Simulation summary

formula	space group	case	functional	remark	Q (V_Co mechanism, equilibrium, Co-rich, from the most stable site) [eV]	Si-rich equilibrium activation enthalpy of diffusion via V_Co, with its most stable site as the zero of energy [eV]
CoSi2	#225	osmium impurity atoms dissolved, element-rich limits at μi = μi(pure element) or where a vacancy formation energy reaches zero, other compounds neglected	optB86b-vdW on r²SCAN geometries	the same calculation in r2SCAN missed its lab check; this route is in doubt	5.13	2.72